Computed values

Q: What does LAK give for CrMoRuZr [No. 99]?
A: The density of states within about 0.2 eV of the Fermi level is 0.431 states/eV per atom and the mean Fermi velocity is 3.649 10⁵ m/s.

Task: estimate the r2SCAN+SOC result for BaCu4P2 [No. 65].
Answer: density of states within about 0.2 eV of the Fermi level 0.354 states/eV per atom

Q: What does rVV10 give for PdPbS4 [C2/m]?
A: The density of states within about 0.2 eV of the Fermi level is 0.076 states/eV per atom, the shear modulus (Hill average) is 19.37 GPa, the Young's modulus (Hill average) is 51.22 GPa and the Poisson's ratio (Hill average) is 0.322.

Q: What does hybrid DFT (HSE06) give for C4CaY [No. 65] (uniaxial [001] strain of +3%, laterally clamped)?
A: The density of states within about 0.2 eV of the Fermi level is 0.133 states/eV per atom, the energy relative to the unstrained cell is 5.715 meV/atom and the uniaxial stress, positive in tension is 4.050 GPa.